| crystal | symmetry | functional | remark | result |
|---|---|---|---|---|
| PbCaF6 | R-3, rhombohedral | r²SCAN | doubtful | hole mass (harmonic mean over directions) 3.630 m_e |
| AuBa2N | R3m, rhombohedral | optB88-vdW | - | hole mass (harmonic mean over directions) 1.128 m_e |
| Sc6GaN7 | R-3 | r²SCAN | - | hole mass (harmonic mean over directions) 0.404 m_e |
| Ag2NaKC4N4 | P2/m, monoclinic | DFT-LDA | - | hole mass (harmonic mean over directions) 2.172 m_e |
| SiSbH | R3m, rhombohedral | rev-vdW-DF2 | doubtful: two programs disagree under rev-vdW-DF2 | hole mass (harmonic mean over directions) 0.832 m_e |
| Mg3Cd2STe4 | R3m, rhombohedral | r²SCAN | - | hole mass (harmonic mean over directions) 0.400 m_e |
| Al2Cu2Te2SeS | P1, triclinic | r²SCAN | - | hole mass (harmonic mean over directions) 0.395 m_e; highest zone-centre vibration of the computed cell 394.8 cm⁻¹; energy of mixing from Cu2Al2SeS3 and Cu2Al2Te3Se in the C2 structure 20.34 meV/atom |
| Po3TeCl4 | Cm | r²SCAN+D3(BJ)-ATM | - | hole mass (harmonic mean over directions) 1.351 m_e; energy of mixing from PoCl and TeCl in the C2/m structure -4.404 meV/atom |
| Ti3Si4C7 | R3m, rhombohedral | optB86b-vdW | - | hole mass (harmonic mean over directions) 0.785 m_e |
| MgAl2GeN4 | I-42m | AM05 | doubtful | hole mass (harmonic mean over directions) 0.700 m_e |
| TiTlAu2AgS4 | P-42m, tetragonal | vdW-DF-cx | - | hole mass (harmonic mean over directions) 0.480 m_e |
| TlScGeF6 | P312, trigonal | DFT-LDA | - | hole mass (harmonic mean over directions) 2.103 m_e |
| AuKRbAs | P21/m, monoclinic | optB88-vdW | doubtful | hole mass (harmonic mean over directions) 1.697 m_e |
| WCdCa2O6 | R3, rhombohedral | SCAN+rVV10 | doubtful | hole mass (harmonic mean over directions) 1.950 m_e |
| CaHgC4N4S4 | I-4 | r²SCAN | doubtful: two programs disagree under PBEsol | hole mass (harmonic mean over directions) 3.326 m_e |
| MgSr2BaTe4 | P2/m, monoclinic | GGA-PBEsol | - | hole mass (harmonic mean over directions) 0.305 m_e; shear modulus (Hill average) 19.82 GPa; Young's modulus (Hill average) 50.39 GPa; Poisson's ratio (Hill average) 0.271; longitudinal speed of sound in a polycrystal 3.553 km/s |
| RbInAsH | P3m1 | r²SCAN | doubtful | hole mass (harmonic mean over directions) 0.205 m_e |
| CaCs2Te2 | Ibam, orthorhombic | GGA-PBEsol | - | hole mass (harmonic mean over directions) 0.990 m_e; shear modulus (Hill average) 4.40 GPa; Young's modulus (Hill average) 11.96 GPa; Poisson's ratio (Hill average) 0.358; longitudinal speed of sound in a polycrystal 2.270 km/s |
| YScGe2O7 | C2 | GGA-PBEsol | - | hole mass (harmonic mean over directions) 1.882 m_e; shear modulus (Hill average) 39.26 GPa; Young's modulus (Hill average) 107.1 GPa; Poisson's ratio (Hill average) 0.364; longitudinal speed of sound in a polycrystal 6.360 km/s |
| In3KF4 | Pm, monoclinic | mBJ | - | hole mass (harmonic mean over directions) 0.860 m_e |
| CuYSe2 | R-3m, rhombohedral | DFT-LDA | - | hole mass (harmonic mean over directions) 0.416 m_e; elastic constant C11 64.75 GPa; elastic constant C12 29.56 GPa; elastic constant C13 50.14 GPa; elastic constant C33 179.0 GPa |
| Be3Mg2STe4 | R3m, rhombohedral | GGA-PBEsol | - | hole mass (harmonic mean over directions) 0.423 m_e; shear modulus (Hill average) 18.60 GPa; Young's modulus (Hill average) 49.59 GPa; elastic constant C11 71.49 GPa; elastic constant C12 37.35 GPa |
| KICl2 | P63/mmc, hexagonal | SCAN+rVV10 | - | hole mass (harmonic mean over directions) 1.714 m_e |
| MgPb2ZnTe4 | R3m | TASK | - | hole mass (harmonic mean over directions) 0.667 m_e |